At the optB88-vdW//rev-vdW-DF2 level, the reaction Rh(acac)(CO)2* + O* → Rh(CH3C(O)CHC(CH2)O)(CO)2* + OH* on Rh(100) (acac: acetylacetonate) (remark: this method puts whole depositions too far uphill) shows a reaction energy for separately adsorbed reactants and products of -0.14 eV. According to optB88-vdW//rev-vdW-DF2, conversion of surface-bound cyclo[CCCH2CH2CCCH2CH2] to cyclo[CCCH2CH2CCCH2CH] by O adatoms, with OH* as co-product, on Ir(100) (remark: not checked against measurements) has a reaction energy for separately adsorbed reactants and products of -0.14 eV.